Calculated properties

r²SCAN predicts that a neutral oxygen interstitial (O_i) in rhombohedral Zn4Cd3Se7 (R3) (28-atom cell, chemical potentials of the pure elements) has a formation energy E_f of 0.1 eV. SevenNet-l3i5 (machine-learned potential) predicts that a neutral Sr vacancy in SrCuF4 (I4/mcm) (24-atom cell, from the pure elements) has a formation energy E_f of 10.2 eV. SevenNet-l3i5 (machine-learned potential) predicts that a neutral Nb-on-Ta antisite in Li2TaNbO6 (Pmm2) (40-atom cell, from the pure elements) has a formation energy E_f of 1.1 eV. SevenNet-0 (machine-learned potential) gives a neutral oxygen vacancy (VO) in cubic ReYbBa2O6 (Fm-3m) (40-atom cell, chemical potentials of the pure elements) a formation energy E_f of 4.8 eV. MACE-MPA-0+D3(BJ) (machine-learned potential) gives a neutral Ga vacancy (site 3 of 5) in Ga7AlP8 (Pm) (32-atom cell, from the pure elements) a formation energy E_f of 3.0 eV. PBEsol gives a neutral Cu vacancy in IrCuIn4 (P4/mmm) (24-atom cell, from the pure elements) a formation energy E_f of 0.3 eV. r²SCAN gives a neutral lithium interstitial (Li_i) in tetragonal ordered Mg0.5Hg0.5Te (P-4m2) (32-atom cell, chemical potentials of the pure elements) (remark: doubtful) a formation energy E_f of -0.6 eV. r2SCAN+SOC predicts that a neutral rhodium vacancy (VRh) in hexagonal Rh3Ru4 (P63/m) (in the ruthenium-rich limit, using a cell of 28 atoms) (remark: doubtful: it includes the strain energy of another functional's geometry) has a formation energy E_f of 2.0 eV. MS0 gives a neutral Rh-on-Ru antisite in RuRh3 (I4/mmm) (32-atom cell, Rh-rich) (remark: doubtful: it includes the strain energy of another functional's geometry) a formation energy E_f of 0.0 eV. r²SCAN gives a neutral arsenic vacancy (VAs) in trigonal BeSrAsH (P3m1) (36-atom cell, chemical potentials of the pure elements) a formation energy E_f of 4.7 eV. MACE-MPA-0 (machine-learned potential) predicts that a neutral selenium vacancy (VSe) (site 2 of 2) in hexagonal ordered Cs0.5Rb0.5YSe2 (P-6m2) (32-atom cell, chemical potentials of the pure elements) has a formation energy E_f of 4.1 eV. r²SCAN predicts that a neutral hafnium vacancy (VHf) (next to 6 N) in trigonal Hf8C3N3S2 (P-3m1) (48-atom cell, chemical potentials of the pure elements) has a formation energy E_f of 1.7 eV. r²SCAN gives a neutral tellurium vacancy (VTe) (site 1 of 3) in trigonal MnTi2Te6 (P-3m1) (36-atom cell, chemical potentials of the pure elements) (remark: doubtful: it includes the strain energy of another functional's geometry) a formation energy E_f of 0.7 eV. TM predicts that neutral antisite rhodium on the magnesium sublattice (RhMg) in tetragonal Rh5Ta4Mg (P4/mmm) (40-atom cell, chemical potentials of the pure elements) (remark: doubtful: it includes the strain energy of another functional's geometry) has a formation energy E_f of 1.5 eV. MACE-MPA-0 (machine-learned potential) gives a neutral sulfur vacancy (VS) (site 4 of 8) in trigonal SnW2NbS8 (P3m1) (36-atom cell, chemical potentials of the pure elements) (remark: doubtful: it includes the strain energy of another functional's geometry) a formation energy E_f of 2.2 eV. HSE06 gives neutral antisite yttrium on the palladium sublattice (YPd) in orthorhombic Ga2PdY (Cmcm) (32-atom cell, chemical potentials of the pure elements) (remark: doubtful: it includes the strain energy of another functional's geometry) a formation energy E_f of 3.4 eV. r²SCAN gives a neutral Si vacancy in MoSi (P4/nmm) (32-atom cell, Mo-rich) a formation energy E_f of 2.3 eV. optB88-vdW gives a neutral iodine vacancy (VI) (next to 3 K, 2 Na and 1 Tl) in monoclinic TlNaK2I4 (P2/m) (32-atom cell, chemical potentials of the pure elements) (remark: doubtful: it includes the strain energy of another functional's geometry) a formation energy E_f of 4.5 eV. mBEEF predicts that a neutral phosphorus vacancy (VP) (site 1 of 3) in orthorhombic ordered GaP0.75As0.25 (P2221) (32-atom cell, chemical potentials of the pure elements) (remark: doubtful: it includes the strain energy of another functional's geometry) has a formation energy E_f of 3.7 eV. r²SCAN predicts that a neutral silicon vacancy (VSi) in monoclinic Zr4SiC2 (P21/m) (28-atom cell, chemical potentials of the pure elements) has a formation energy E_f of 2.9 eV. SevenNet-l3i5 (machine-learned potential) gives a neutral phosphorus vacancy (VP) in monoclinic KH3Cu2P2O8F2 (C2/m) (36-atom cell, chemical potentials of the pure elements) a formation energy E_f of 10.0 eV. TM predicts that a neutral Al vacancy (next to 9 Al and 3 Ti) in TiAl3 (R-3m) (36-atom cell, Ti-rich) (remark: doubtful: it includes the strain energy of another functional's geometry) has a formation energy E_f of 2.0 eV. HSE06 gives a neutral gallium vacancy (VGa) (10-fold site) in triclinic Ga11PdCa (P-1) (26-atom cell, chemical potentials of the pure elements) (remark: doubtful: it includes the strain energy of another functional's geometry) a formation energy E_f of -0.2 eV. PET-OMat-S (machine-learned potential) gives neutral antisite gold on the chromium sublattice (AuCr) in tetragonal Au2Cr (I4/mmm) (in the gold-rich limit, using a cell of 24 atoms) a formation energy E_f of 0.1 eV. PBEsol predicts that a neutral O vacancy (site 5 of 8) in MgV4O8 (Pm) (26-atom cell, from the pure elements) has a formation energy E_f of 5.5 eV. MS2 predicts that a neutral Te-on-Sn antisite (next to 5 S and 1 Te) in Sn2Pt2S7Te (Cm) (24-atom cell, from the pure elements) (remark: doubtful: it includes the strain energy of another functional's geometry) has a formation energy E_f of 2.0 eV. HSE06 predicts that a neutral zinc vacancy (VZn) (site 1 of 8) in monoclinic ordered ZnS0.375Te0.625 (Pm) (32-atom cell, chemical potentials of the pure elements) (remark: doubtful: it includes the strain energy of another functional's geometry) has a formation energy E_f of 3.2 eV. HSE06 gives a neutral gold vacancy (VAu) (site 4 of 4) in triclinic InAu4Si (P-1) (36-atom cell, chemical potentials of the pure elements) (remark: doubtful: it includes the strain energy of another functional's geometry) a formation energy E_f of 0.4 eV. PBEsol gives a neutral zirconium vacancy (VZr) (next to 5 Se and 1 Te) in a sheet of ordered ZrSe1.5Te0.5 (24-atom cell, chemical potentials of the pure elements) a formation energy E_f of 5.4 eV. r2SCAN+SOC predicts that a neutral silver self-interstitial (Ag_i) in monoclinic Cu2Ag7 (C2/m) (in the copper-rich limit, using a cell of 36 atoms) (remark: doubtful: it includes the strain energy of another functional's geometry) has a formation energy E_f of 1.7 eV. r²SCAN predicts that a neutral xenon interstitial (Xe_i) in orthorhombic ordered YGa0.75Al0.25 (Pmm2) (32-atom cell, chemical potentials of the pure elements) has a formation energy E_f of 5.9 eV. HSE06 predicts that a neutral N vacancy (site 3 of 4) in InAl2N2P (Cm) (36-atom cell, from the pure elements) (remark: doubtful: it includes the strain energy of another functional's geometry) has a formation energy E_f of 3.4 eV.